Crystal; Space group; System; Method; Result
Pb₂SnS₂Se; Imm2, no. 44; under uniaxial strain of -2% in the [100] direction; PBEsol; "lattice constant a 4.087 Å; lattice constant b 5.925 Å; lattice constant c 12.69 Å; density 7.307 g/cm³; mean distance to the nearest neighbour 2.901 Å; shortest distance from Pb to its first shell of neighbours 2.904 Å"
zinc-blende nickel mononitride; -; -; PBE; volume 10 Å³ per atom
Cu2MnGaSe4; I-4; +1.6% biaxial strain in the (001) plane; PET-OMat-S (machine-learned potential); "energy relative to the unstrained cell 1.828 meV/atom; mean in-plane stress, positive in tension 0.824 GPa"
Ge₂STe; Pm, no. 6; (100) in-plane biaxial strain of -0.8%; PBE; volume 26 Å³ per atom